r2SCAN+SOC gives a (110)-oriented Ag₃In₂Sn₂ surface in C2/m (film thickness 9.0 Å) a calculated E_gap of 0.00 eV.
r2SCAN gives Pt₇Sn in Fm-3m a DOS within ~0.4 eV of E_F of 0.942 states/eV per atom.
r2SCAN gives a (001)-oriented YScInN₃ surface in P4/nmm (film thickness 13.9 Å) a calculated minimum direct energy gap of 0.673 eV.
HISS gives CaTiSb₂ in R-3m a DOS within ~0.4 eV of E_F of 0.197 states/eV per atom.
r2SCAN gives Pd3AgSe6 in R3 an a of 6.554 Å and a lattice parameter c of 16.96 Å.
HISS+SOC predicts that a (100)-oriented RaAgSF surface in P4/nmm (film thickness 4.3 Å) has a calculated minimum direct energy gap of 2.294 eV.
HSEsol gives a two-dimensional structure of TiSnPtS₆ in R3 (2-layer) an orientationally averaged effective hole mass (harmonic average) of 0.468 m0.
mBEEF predicts that a (100)-oriented FePt₄Ni₄ surface in I4/mmm (film thickness 7.8 Å) (remark: doubtful: it includes the strain energy of another functional's geometry) has a surface energy per unit area of 2.14 J m-2.
PBEsol gives the (110) surface of Ti5Fe4Rh in P4/mmm (4.2 Å film) a mean distance to the closest neighbouring atom of 2.366 Å, a slab thickness between the outermost nuclei of 2.111 Å and a min. internuclear distance of 2.343 Å.
r2SCAN gives Al(B) (site 2 of 3) in KB₃S₅ in P1 (substitution level 1/12) an a of 5.404 Å, a b of 6.137 Å, a lattice parameter c of 6.757 Å, an average nearest-neighbor distance at the 3-coordinate dopant site of 2.225 Å and a change in cell volume per atom of 3.132 %.
HSE06@PBE predicts that a (100)-oriented Zn₃SSeTe surface in Imm2 (film thickness 6.1 Å) has a calculated E_gap of 2.40 eV.
HSE06 predicts that Am2AsP in P4/mmm has a calculated E_gap of 0.00 eV.
r2SCAN gives ScZr₂In₃ in Cmmm a DOS within ~0.4 eV of E_F of 0.732 states/eV per atom.
SevenNet-0 (machine-learned potential) predicts that neutral Vac(Y) in YVN₂ in P6₃/mmc (32-atom simulation cell, with respect to the elemental phases) has a formation enthalpy of 2.35 eV.
PBEsol predicts that Rb₂TiBrCl₅ in I4mm has a formation enthalpy of -1.85 eV per atom.
AM05 gives the (110) surface of Au8Ag3In2 in Cmmm (7.0 Å film) (remark: doubtful: it includes the strain energy of another functional's geometry) a surface energy per unit area of 0.91 J m-2.
r2SCAN gives neutral Geᵢ in La₂ScGe₂ in P4/mbm (30 atoms per supercell) a max. displacement of host atoms of 0.221 Å.
HSE06 predicts that Lu2AuCu in Pmc21 has a volume of 21.9 Å3/atom.
HSE12s predicts that the (100) surface of CsMgBi in P4/nmm (10.0 Å film) has an IP of 3.32 eV.
r2SCAN gives Sn(As) (site 1 of 2) in ordered In₀.₅Al₀.₅P₀.₂₅As₀.₇₅ in Amm2 (substitution level 1/12) a total spin moment per cell of 0.917 μ_B and a largest local magnetic moment (spin contribution) of 0.138 μ_B.
r2SCAN+SOC gives Sr2PtCu3Ge4 in C222 a DOS within ~0.4 eV of E_F of 0.412 states/eV per atom.
r2SCAN gives Si(P) (site 2 of 2) in ordered CdSnP₁.₅Sb₀.₅ in C2 (substitution level 1/12) a ΔE_sub of 1.45 eV.
HSE06 gives a (100)-oriented BaAg₂SnS₂Se₂ surface in C2 (film thickness 12.3 Å) a calculated minimum direct energy gap of 1.702 eV.
PBEsol predicts that the (110) surface of Sc4AgZn5 in P4/mmm (6.9 Å film) has a DOS within ~0.2 eV of E_F of 0.914 states/eV per atom.
r2SCAN predicts that Sc substituting for Mo (site 2 of 2) in Zn3Mo2O9 in P21/m (1 in 4) has a total spin moment per cell of 3 μ_B and a largest local magnetic moment (spin contribution) of 0.548 μ_B.
r2SCAN predicts that Zr₂Sn₃S₃Se₇ in Cm has a calculated E_gap of 0.22 eV.
r2SCAN predicts that a (010)-oriented In₂B₂As₃Sb surface in Cm (film thickness 5.6 Å) has a surface energy per unit area of 0.48 J m-2.
r2SCAN predicts that Ag(Mg) (site 2 of 2) in ordered Mg₀.₇₅Hg₀.₂₅S in Pmn2₁ (substitution level 1/12) has a total spin moment per cell of 1 μ_B and a largest local magnetic moment (spin contribution) of 0.222 μ_B.
PBEsol predicts that Ge substituting for Al (site 2 of 3) in InGaAl3P5 in P1 (1 in 12) (remark: doubtful) has a ΔE_sub of 1.81 eV.
r2SCAN gives Ti(Ta) in half-Heusler TaCoSn in F-43m (substitution level 1/8) (remark: doubtful) a total spin moment per cell of 0.409 μ_B and a largest local magnetic moment (spin contribution) of 0.088 μ_B.
PBEsol gives ordered PdSe₁.₂₅S₀.₇₅ in R3 a calculated E_gap of 0.00 eV.
rVV10 predicts that a two-dimensional structure of ordered MoS₀.₅Se₀.₅Te in Cm (4-layer) (remark: doubtful) has an electron affinity χ of 4.61 eV.